Simulation summary

According to optB88-vdW, BiO$_{2}$ (No. 15) (+3% biaxial strain in the (100) plane, other dimensions held) has a conduction-band effective mass of 0.89 m0.
According to HSE06, MgBe3Po4 (P-43m) has a calculated E$_{gap}$ of 2.01 eV.
According to HSE06, ordered PbHf$_{0.6}$Ti$_{0.4}$O$_{3}$ (No. 160) (at 10 GPa) has a calculated E$_{gap}$ of 3.79 eV.
According to PET-OMat-S (machine-learned potential), BeHg$_{5}$Te$_{6}$ (No. 156) has a formation energy from the elements of -0.14 eV atom⁻¹.